Simulation summary

1. trigonal K3DyF6 [P3m1]: r²SCAN volume 20.8 Å³/atom
2. CuHg2AlS4 [I-4]: r²SCAN volume 21.8 Å³/atom